Computed values

| Formula | Case | Functional | Remark | Vacancy migration barrier via a neighboring Ru atom [eV] |
|---|---|---|---|---|
| Ru vacancy (V_Ru) in amorphous Ru50Zr50 | mean over sites | RPBE on r²SCAN geometries | not checked against measurements; a learned potential made the glass; sites were chosen for an easy hop of the host's atom | 0.95 |
| a vacancy of Ru in amorphous Ru50Ti50 | mean over sites | r2SCAN | not checked against measurements; a learned potential made the glass; sites were chosen for an easy hop of the host's atom | 0.73 |